Calculated properties

orthorhombic La4Bi2S9 (100) (space group Pnma)
functional: r2SCAN+rVV10
ionization energy: 5.79 eV

cubic KTaO3 (100) (space group Pm-3m)
functional: r2SCAN+rVV10
ionization energy: 4.73 eV

CuScSnS3 (space group Cmc21), (010) surface
functional: r²SCAN
ionization energy: 4.64 eV

orthorhombic Ca3SnTe4 (201) (space group Cmmm)
functional: r2SCAN+rVV10
ionization energy: 4.76 eV

orthorhombic MgCd2S3 (100) (space group Cmc21)
functional: r2SCAN+rVV10
ionization energy: 6.66 eV

monoclinic Bi3AlTa12O36 (010) (space group Cm)
functional: r²SCAN
ionization energy: 7.45 eV

tetragonal AgAlSnS4 (110) (space group P4322)
functional: r²SCAN
ionization energy: 5.76 eV

rhombohedral In6WO12 (0001) (space group R-3)
functional: GGA-PBEsol
ionization energy: 6.94 eV

TaVO5 (space group Pnma), (100) surface
functional: r²SCAN
ionization energy: 8.55 eV

orthorhombic VPO4 (112) (space group Cmcm)
functional: r2SCAN+U
ionization energy: 6.36 eV

orthoenstatite-type MgGeO3 (021)
functional: r²SCAN
ionization energy: 7.30 eV

S2O5F2 (space group P-421c), (110) surface
functional: r2SCAN+rVV10
ionization energy: 9.42 eV

monoclinic Ba2CuO2I (001) (space group P21/m)
functional: r²SCAN
ionization energy: 3.94 eV

monoclinic In5As3Se3 (010) (space group Cm)
functional: r²SCAN
ionization energy: 5.77 eV

cubic ZnMn3Te4 (100) (space group P-43m)
functional: r2SCAN+rVV10
ionization energy: 5.80 eV

orthorhombic CsI5 (100) (space group Cmcm)
functional: r2SCAN+rVV10
ionization energy: 5.87 eV

tetragonal Al2SeO6 (100) (space group P42/mnm)
functional: r²SCAN
ionization energy: 8.30 eV

monoclinic Y2(CN2)3 (100) (space group C2/m)
functional: r²SCAN
ionization energy: 5.60 eV

orthorhombic BiNbO4 (010) (space group Pnna)
functional: r²SCAN
ionization energy: 5.56 eV

trigonal NiGeTeO6 (0001) (space group P-31c)
functional: r²SCAN
ionization energy: 6.83 eV

rhombohedral Sb2SiSe4 (0001) (space group R-3m)
functional: r2SCAN+rVV10
ionization energy: 5.13 eV

orthorhombic CaSn2O3 (010) (space group Pnma)
functional: r2SCAN+rVV10
ionization energy: 5.07 eV

Sr7MgAl12O24Se2 (space group R3m), (11-20) surface
functional: r²SCAN
ionization energy: 4.46 eV

trigonal K2NaCl3 (10-12) (space group P-3m1)
functional: r²SCAN
ionization energy: 6.57 eV